Computed values

ScAgTe2 [P-421m], (001) surface, 9.1 Å film | LDA | ionization potential: 5.5 eV